We ran r2SCAN+SOC on the (001) surface of Pd-Au-In compound Pd8AuIn2 in Immm, #71 (t_film = 12.0 Å) and found that its surface energy σ is 1.52 J/m2.

We ran PBEsol on the (110) surface of V3PN in Cmcm (8.8 Å film) and found that its surface energy σ is 2.46 J/m2.

When the (11-20) surface of delafossite ScCuO2 in R-3m, #166 (t_film = 8.0 Å) is calculated with LDA (remark: doubtful: it includes the strain energy of another functional's geometry), the surface energy σ is 1.38 J/m2.

We ran HSE06 on the (11-20) surface of strontium metatantalate (SrTa2O6) in P-31m, #162 (t_film = 5.3 Å) and found that its surface energy σ is 0.74 J/m2.

When the (100) surface of Co-Ag-Cu compound CoAg3Cu2 in C2/m, #12 (t_film = 16.4 Å) is calculated with EAM (force field), the surface energy σ is 1.23 J/m2.

Experimentally, GaP (F-43m) has a surface energy of 0.94 J/m² ((110) face, fracture energy, fracture experiments). We ran PBEsol+D3(BJ) on the (001) surface of rock-salt gallium phosphide (t_film = 10.2 Å) (remark: doubtful: it includes the strain energy of another functional's geometry) and found that its surface energy σ is 0.89 J/m2.

When the (001) surface of copper tungstate (CuWO4) in P21/c, #14 (t_film = 5.3 Å) is calculated with r2SCAN (remark: not the ground state), the surface energy σ is 0.40 J/m2.

When the (001) surface of TaPt2 in I4/mmm (16.8 Å film) is calculated with HSEsol (remark: doubtful: it includes the strain energy of another functional's geometry), the surface energy σ is 2.80 J/m2.

When the (100) surface of LaO2 (lanthanum oxide) in Immm, #71 (t_film = 11.1 Å) is calculated with r2SCAN+rVV10, the surface energy σ is 1.42 J/m2.

We ran PBEsol on the (101) surface of MgZrN2 in I41/amd (12.0 Å film) and found that its surface energy σ is 1.63 J/m2.

When the (10-10) surface of Hf-Au-Cu-Al compound Hf3Au2CuAl3 in P-62m, #189 (t_film = 17.5 Å) is calculated with PET-MAD-S 1.6 (machine-learned potential), the surface energy σ is 1.99 J/m2.

We ran BLYP on the (100) surface of LaRuNAs in P4/nmm, #129 (t_film = 4.0 Å) (remark: doubtful: it includes the strain energy of another functional's geometry) and found that its surface energy σ is 0.76 J/m2.

We ran PET-OMat-S (machine-learned potential) on the (101) surface of Ti4Co5Cu in P4/mmm (8.7 Å film) and found that its surface energy σ is 2.30 J/m2.

When the (11-20) surface of B4P2AsSb in R3m, #160 (t_film = 8.4 Å) is calculated with HISS (remark: doubtful: it includes the strain energy of another functional's geometry), the surface energy σ is 1.51 J/m2.

We ran HSE06 on the (100) surface of Mg-Sn compound Mg2Sn5 in P4/mbm, #127 (t_film = 15.6 Å) (remark: doubtful: it includes the strain energy of another functional's geometry) and found that its surface energy σ is 0.47 J/m2.

When the (100) surface of orthorhombic perovskite CaVO3 (t_film = 10.6 Å) is calculated with r2SCAN, the surface energy σ is 0.94 J/m2.